DFT results

We ran PBEsol ΔSCF on r2SCAN+rVV10 geometries on an Al atom (in C2H6Al; bonded to 2 C, and to 2 O of the surface) of the adsorbed product of the step O-SiMe3* + AlMe3 → O-AlMe2* + SiMe4 (earlier: SiMe3(NMe2) binds at O-H and loses NMe2 as HNMe2) on hydroxylated α-Al2O3(0001), with 15.3 bridging OH per nm² (coverage 0.73 per nm²) (remark: its lab check passed, but had no case like this; the product may have lower forms) and found that its Al 2p3/2 CLS relative to the substrate component is -0.15 eV.